Computed values

crystal & space group & functional & surface energy γ [J m-2] \\
\hline
(01$\bar{1}$1)-oriented ordered Ge$_{0.125}$Si$_{0.875}$O$_2$ surface & P3$_1$21, no. 152 & DFT-r2SCAN & 1.19 \\